{"formula": "LaYO3", "sg": "No. 164", "case": "uniaxial strain ε = -1% along [0001]", "xc": "DFT (PBEsol)", "energy relative to the unstrained cell [meV/atom]": 0.552, "uniaxial stress, positive in tension [GPa]": -1.071}
{"formula": "IrNiGe", "sg": "No. 129", "xc": "SevenNet-0 (machine-learned potential)", "remark": "doubtful: it relaxed to a cell whose proportions differ from the given one's by over 8%; without LO-TO splitting", "top optical phonon [cm⁻¹]": 341}
{"formula": "Zr6PdSb", "sg": "Pm-3", "case": "on the lattice of Ti6PdSb", "xc": "DFT (PBEsol)", "remark": "doubtful", "density of states within about 0.2 eV of the Fermi level [states/eV per atom]": 0.526}
{"formula": "HgZn3S2Te2", "sg": "No. 160", "xc": "DFT (PBEsol)", "remark": "without LO-TO splitting", "top optical phonon [cm⁻¹]": 320}
{"formula": "MgSnCl6", "sg": "R-3", "xc": "DFT (PBEsol)", "remark": "without LO-TO splitting", "top optical phonon [cm⁻¹]": 300}
{"formula": "Ge7S5SeTe", "sg": "R3m", "xc": "mBEEF", "remark": "doubtful: it includes the strain energy of another functional's geometry", "energy of formation [eV per atom]": -0.07}
{"formula": "Ir2As2TeSe", "sg": "No. 4", "xc": "DFT (r2SCAN)", "mean distance from Te to its 4 nearest neighbours [Å]": 2.596, "mean distance from Se to its 4 nearest neighbours [Å]": 2.555}
{"formula": "Sc5N4", "sg": "No. 166", "xc": "SevenNet-l3i5 (machine-learned potential)", "remark": "doubtful: it includes the strain energy of another functional's geometry", "energy of formation [eV per atom]": -1.75}
{"formula": "Cr2O", "sg": "No. 164", "xc": "HISS", "remark": "not the ground state; doubtful", "density of states within about 0.2 eV of the Fermi level [states/eV per atom]": 0.411, "mean Fermi velocity [10⁵ m/s]": 6.268}
{"formula": "Hf4ZnGaN2", "sg": "P-6m2", "xc": "LDA (VWN)", "density of states within about 0.2 eV of the Fermi level [states/eV per atom]": 0.307}
{"formula": "YScAg4", "sg": "No. 12", "xc": "PET-OMat-S (machine-learned potential)", "volume [Å³ per atom]": 20.4}
{"formula": "Mg2SeTe", "sg": "No. 160", "xc": "DD-PBE0", "theoretical smallest direct gap [eV]": 3.045}